orthorhombic PdNbO4 (Imm2) was studied in r2SCAN (remark: the magnetic order is undecided), where its net magnetic moment equals 0.17 μB/atom.
Within r2SCAN, orthorhombic VMo (Imma) is found to have a net magnetic moment of 0.00 μB/atom.
Within PBEsol, the (011) surface of MoMn2C (Cmcm) (no spin) is found to have a work function of 5.00 eV.
The (100) surface of cubic Cs4SiTe4 (P-43n) was studied in r2SCAN, where its surface energy equals 0.17 J/m2.
Y3BiO6 (P21) was studied in r2SCAN+rVV10, where its computed least direct gap equals 2.59 eV.
Within PBEsol+DMFT at 600 K with a fixed double counting, tetragonal Ni3PdPtCu3 (P4mm) (double counting: fixed, bands: pbesol, kelvin: 600) is found to have a magnetic ions' share of the states at the poorer edge of the gap by DMFT, taken as 0 if there is no gap or a wide band sets it of 0.00 %.
Within r2SCAN+rVV10, triclinic HoGaBr6 (P-1) is found to have a formation energy of -1.51 eV/atom.
orthorhombic PbPd2TiO5 (Pmma) was studied in r2SCAN, where its net magnetic moment equals 0.00 μB/atom.